La2PdAl6, (10-10) film, about 10 Å thick (on the ordered crystal's own axes), with Zn for the outermost Al; GGA-PBEsol; density of states within about 0.2 eV of the Fermi level: 0.584 states/eV per atom
In4GaTe5 (space group Immm), (010) surface, 9.2 Å film; GGA-PBEsol (remark: doubtful); density of states within about 0.2 eV of the Fermi level: 0.344 states/eV per atom
LaPdPb (space group P-62m), (10-10) surface, 20.1 Å film; GGA-PBEsol; density of states within about 0.2 eV of the Fermi level: 0.488 states/eV per atom
LaYAgCu (space group P4mm); GGA-PBEsol; density of states within about 0.2 eV of the Fermi level: 0.896 states/eV per atom; shear modulus (Hill average): 21.98 GPa; Young's modulus (Hill average): 59.41 GPa; elastic constant C11: 82.19 GPa; elastic constant C12: 56.78 GPa; elastic constant C13: 57.29 GPa
Ta5WMo6 (space group Immm), (001) facet, 6.8 Å film; HSE; density of states within about 0.2 eV of the Fermi level: 0.892 states/eV per atom
ZrRhCuSi2 (space group I-4m2), (100) surface, 5.6 Å film; r2SCAN+SOC; density of states within about 0.2 eV of the Fermi level: 0.864 states/eV per atom
ordered ZrSb0.5P0.5 (space group P63/mmc), (11-20) facet, 9.5 Å film; r²SCAN; density of states within about 0.2 eV of the Fermi level: 0.421 states/eV per atom
CoCuSn4, (11-20) film, about 9 Å thick ({110} on the underlying cubic axes), with In for the outermost Sn; r²SCAN; density of states within about 0.2 eV of the Fermi level: 0.555 states/eV per atom